DFT results

## lithium hydroxide, neutral point defect V_{O} in a sheet, simulation box of 24 atoms
r²SCAN results
remark: doubtful
valence band maximum below the vacuum level: 5.21 eV

## ordered ZrSn₀.₅Ge₀.₅O₄ in I-42m
MACE-MPA-0 (machine-learned potential) results
volume per atom: 11.3 Å³ per atom

## Fe₄Ni, thin film exposing the (001) face, ~7 Å thick, outermost Fe replaced by Ru
PBEsol results
work function φ: 4.66 eV

## RuCoAl₂ in Fm-3m, point defect Sn_{Al}, 1 of 16 replaced
PBE results
remark: doubtful: it includes the strain energy of another functional's geometry
energy of substitution: 1.99 eV

## ordered Sn₀.₂₅Si₀.₂₅Ge₀.₅ in P6₃mc, (10-10)-oriented surface, film thickness: 3.6 Å, termination: H
BLYP results
valence band maximum below the vacuum level: 4.54 eV

## tungsten disulfide, point defect Br_{S} in a sheet, 1 of 24 replaced
PBEsol results
remark: doubtful
work function φ: 3.99 eV

## MoFe3 in P63/mmc, neutral Mo vacancy, 24-atom cell
r²SCAN results
remark: doubtful
DOS within ~0.4 eV of EF: 0.986 states/eV per atom
spin polarization near EF: -57.47 %
net spin magnetisation per cell: 29.69 Bohr magnetons
maximum site-projected spin moment: 2.243 Bohr magnetons

## Zr2CS MAX phase in P63/mmc, neutral H interstitial, 32-atom cell
PBEsol results
maximum host-atom displacement Δr_max: 0.180 angstrom